With r²SCAN, we obtain for an O atom (bonded to 4 Zn; 3.03 Å from the defect) at an O vacancy (charge +2; the missing O was bonded to 1 In and 3 Zn; nearest metals Zn at 2.2 Å, In at 2.3 Å, Zn at 2.3 Å, Zn at 2.5 Å and Zn at 3.3 Å) in indium zinc oxide (amorphous, 1 In per 5 Zn) (remark: not checked against measurements; a learned potential made the glass; without the cell's charged background, about 0.2 eV higher per unit of positive charge; with the core hole its sign may differ) an O 1s XPS binding energy shift (initial-state approximation) referenced to the mean of all O sites in the defect-free film of 0.33 eV and an initial-state chemical shift of the O 1s XPS binding energy from the same atom's defect-free value of 0.30 eV. With r2SCAN on HSE06 geometries, we obtain for Ta on Zr's site next to Y on Zr's site in monoclinic ZrO2 [P21/c] (charge -1, spin 1/2, about C1 symmetry, nucleus: O with 3 Zr at 2.12 to 2.30 Å and 1 Ta at 2.19 Å, 2.19 Å from the atom with the most spin) (remark: in a test radical the isotropic part was over 25% off the all-electron value) a Fermi contact hyperfine coupling a_iso of ¹⁷O of -2.89 MHz and a ¹⁷O anisotropic hfi parameter (A∥ − a)/2 of -3.40 MHz. With r2SCAN+rVV10, we obtain for lutetium-doped tetragonal HfO2 (space group P42/nmc) with Lu on 6.25% of its cation sites and compensating vacancies on 1.56% of its O sites (coherent with the (111) plane of the polar phase at +2% biaxial strain, in its own most stable orientation, one SQS supercell (Hf30Lu2O63)) (remark: the tetragonal cell is distorted, and is tetragonal only on average) an average volume per cation of 33.63 Å^3 and a half the trace of the in-plane stress tensor (tensile positive) of 2.2 GPa. With HSE06 on r2SCAN geometries, we obtain for a Zn atom (bonded to 4 O at 1.91 to 2.05 Å) in gallium zinc oxide (amorphous, 1 Ga per 5 Zn) (quenched structure 7, no defects) (remark: such values missed their lab check; a learned potential made the glass) a ⁶⁷Zn NMR quadrupolar coupling parameter C_Q of 22.6 MHz. Calculations on Sb_Si-Pt_Si in Si (charge 0, spin 1/2, about Cs symmetry, nucleus: Sb with 3 Si at 2.52 to 2.53 Å and 1 Pt at 2.55 Å, part of the defect, 2.55 Å from the atom with the most spin) with PBEsol on HSE06 geometries yield an e²qQ/h for ¹²¹Sb of 295 MHz and a Voronoi atomic spin population ρ of 0.018 electrons. With PBEsol with a finer k-mesh on r2SCAN+rVV10 geometries, we obtain for a capacitor stack at 0 V (film: wurtzite Al0.67Sc0.33N (0001), both electrodes: Ru (0001)) (8 cation planes thick, ordered alloy with zigzag chains of the rarer cation, hcp Ru strained to fit the film, abrupt single-domain model, with 1/3 N added for each outermost cation at its top interface, at the bottom electrode) (remark: the same calculation in r2SCAN+rVV10 missed its lab check; includes any change in the interface's bonding) a change in electron Schottky barrier height on polarization reversal (P away from minus toward the electrode) of -0.25 eV. Calculations on the TS of the protolysis Ga(C2H5)2(OH)(g) + H2O(g) → Ga(C2H5)(OH)2(g) + C2H6(g) (S = 0 pathway) with ωB97X-D3(BJ) yield a Ga···C separation in the bond undergoing cleavage of 2.18 Å, a breaking-bond Ga-C MBO of 0.56, a H···O separation in the bond undergoing cleavage of 1.24 Å, a breaking-bond H-O MBO of 0.46, a Ga···O separation in the nascent bond of 1.99 Å and a Ga–O Mayer bond order (forming bond) of 0.60. With HSE06, we obtain for Cu_i-Ca_Hf in baddeleyite-type HfO2 (charge +2, spin 1/2, about C1 symmetry, nucleus: Ca with 7 O at 2.18 to 2.39 Å and 1 Cu at 2.56 Å, part of the defect, 2.37 Å from the atom with the most spin) a CQ(⁴³Ca) of -2.51 MHz, a η of 0.44, a Voronoi atomic spin population ρ of 0.007 electrons, a s-orbital spin population in the atom's PAW sphere of 0.001 electrons, a site-projected net spin of p character (PAW sphere) of 0.002 electrons and an atomic d spin population ρd (PAW sphere) of 0.003 electrons. With LAK on r2SCAN geometries, we obtain for an O atom (bonded to 3 In and 1 Zn; 2.94 Å from the defect) at an O vacancy (charge +2; the missing O was bonded to 3 In and 1 Zn; nearest metals Zn at 2.2 Å, In at 2.4 Å, In at 2.5 Å, In at 2.6 Å and In at 3.0 Å) in amorphous mixed oxide of indium, gallium and zinc in the atomic proportions 5:1:3 (remark: such values missed their lab check; a learned potential made the glass; the sign means little, as η is near 1) a ¹⁷O quadrupole coupling constant (C_Q) of -1.62 MHz. With transition-state theory on r2SCAN+rVV10, we obtain for a single W adatom on Al(111) with Ru in a quarter of its top layer (remark: not checked against measurements; the adatom is metastable, as it's lower once it enters or rearranges the surface; a lower route may have been missed; the adatom is partly embedded, or the surface buckles under it; probably depends on the cell's size; functionals disagree on its spin; the added element's arrangement is assumed; the prefactor is assumed, and may be tenfold off) an atomic exchange rate per path, adatom with surface atom, at 25 °C of 1.7e+10 s⁻¹, an atomic exchange rate per path, adatom with surface atom, at 100 °C of 5.4e+10 s⁻¹ and an atomic exchange rate per path, adatom with surface atom, at 250 °C of 2.1e+11 s⁻¹. Calculations on NH3(ads) → NH2(ads) + H(ads) on acetylacetonate-covered Mo(110) (1.7 ligands/nm²) (1.75 nm² cell, acac: acetylacetonate) with r2SCAN+rVV10//rev-vdW-DF2 (remark: the same calculation in rev-vdW-DF2 missed its lab check on clean surfaces' barriers; the search may have missed a lower arrangement of the layer; any barrier to entering the layer is left out) yield a transition-state energy referenced to the vapor-phase reactant of -0.35 eV. With r2SCAN with semicore states, we obtain for amorphous Ga-Zn oxide (Ga:Zn = 2:1) (defect-free) (remark: such values missed their lab check; a learned potential made the glass) a ¹⁷O ⟨abs(C_Q)⟩ (mean over 8 quenched cells) of 4.77 MHz, a mean absolute ¹⁷O quadrupolar coupling constant C_Q (minimum of 8 quenched samples) of 4.63 MHz, a highest per-sample mean magnitude of the ¹⁷O nuclear quadrupole coupling constant C_Q across 8 quenched samples of 4.90 MHz, a 1σ scatter of the mean absolute C_Q = e²qQ/h of ¹⁷O over 8 quenched samples of 0.09 MHz, a mean size of the quadrupole coupling C_Q of ⁶⁷Zn, mean over 8 quenched samples of 24.5 MHz and a lowest average absolute ⁶⁷Zn quadrupole coupling constant C_Q of 8 quenched models of 20.4 MHz. Calculations on Li_i-Zr_Si in low quartz (SiO2) (spin state with total moment 0 μB for defect charge +1 and 1 μB for defect charge 0) with DD-r2SCAN yield a charge-state transition level (0/+) referenced to the VBM of 7.70 eV and a charge-state transition level (0/+) under the CBM of 2.88 eV. With r2SCAN ΔSCF, we obtain for Ti_Hf-N_O in hafnon (HfSiO4) (charge +1, atom: Ti with 7 O at 1.93 to 2.47 Å and 1 N at 2.16 Å, part of the defect) (remark: such values missed their lab check, which had only other elements) a Ti 2p BE shift referenced to the titanium-on-hafnium defect with charge 0 of -0.22 eV, an initial-state component of the Ti 2p XPS chemical shift, referenced to titanium substituting for hafnium in the 0 charge state of -0.25 eV and a Ti 2p XPS shift due to final-state effects (referenced to titanium substituting for hafnium in the 0 charge state) of 0.03 eV. With r2SCAN-D4/SMD//B3LYP-D4, we obtain for aqueous Ga-N scission with HF as the etching species (Ga(OH)F(H2O)-NHGa(OH)2(H2O) cluster for GaN) (3 added explicit waters, c(etchant) = 1 mol/L, via initial addition of the new group to the metal) (remark: this method missed its lab check; includes the metal's uptake of water; the metal may hold too few waters; forms with a further bridge, which can be much lower, were left out) a complexation free energy at 25 °C (reactant complex minus separated reactants) of -18.1 kJ mol⁻¹, an activation free energy from the separated reactants to the first transition state (Ga–F bond formation) at 25 °C of -6.5 kJ mol⁻¹, a Gibbs free energy of the intermediate (bond intact, new non-water ligand on the metal) relative to the separated reactants at 25 °C of -36.4 kJ mol⁻¹, a Gibbs energy at 25 °C of the second transition state, where the gallium–nitrogen bond breaks, referenced to infinitely separated reactants of 29.7 kJ mol⁻¹ and a G_rel of the product complex (25 °C, reference: infinitely separated reactants) of -43.4 kJ mol⁻¹. With rev-vdW-DF2, we obtain for the reaction [CH3][N]1[SiH]2[N]([CH3])[C]12[CH3]* → [CH3][N]1[Si]2[N]([CH3])[C]12[CH3]* + H* on Ni/Si-terminated NiSi(010) (axes b < a < c) (remark: it probably has a faster way to split) a TS Si···H distance (bond cleavage) of 2.02 Å, a ν‡ (magnitude of the imaginary frequency, fixed slab) of 320 cm⁻¹, a q_ads(TS), net Bader charge of 0.16 e and a ZPE correction to the forward barrier of -0.07 eV.